Calculated properties

At the r²SCAN+D3(BJ) level, CuRhF6 (space group P-31c) shows a calculated largest energy gap near the Fermi level of 1.610 eV and a calculated ε(lowest unoccupied) − ε(highest occupied) of 0.315 eV.